Computed values

B2As4O9 [R3] was studied in r2SCAN+rVV10, where its mean atomic volume equals 15 Å^3/atom.

Experimentally, PbF2 (PbCl2 type, Pnma) has a cohesive energy of 244.2 kcal/mol. Experimentally, PbF2 (phase not stated) has a density of 8.24 g/cm³ (298 K). Within PBE, PbF2 [Cmcm] is found to have a crystallographic density Dx of 7.72 g/cm3, an energy above the convex hull of competing phases of 119 meV per atom and a cohesive energy (E_coh) of 4.01 eV atom⁻¹.